Computed values

compound, symmetry, theory, result
C12H8F12I2N2, "P-1, triclinic", r2SCAN+rVV10, formation energy -0.73 eV per atom
Cs2Rb3KCl6, "C2/m, monoclinic", r2SCAN+rVV10, hole mass (at 5° from a) 4.5 m_e; hole mass (along b) 7.7 m_e; hole mass (at 5° from the normal to the ab plane) 8.2 m_e